Computed values

## orthorhombic La2O2(CO3) in Ama2, conduction-band electrons
r2SCAN with spin–orbit coupling results
peak thermoelectric power factor per relaxation time at 300 K: 11 ×10¹⁰ W/(m K² s)
peak thermoelectric power factor per relaxation time at 600 K: 21 ×10¹⁰ W/(m K² s)
peak thermoelectric power factor per relaxation time at 900 K: 26 ×10¹⁰ W/(m K² s)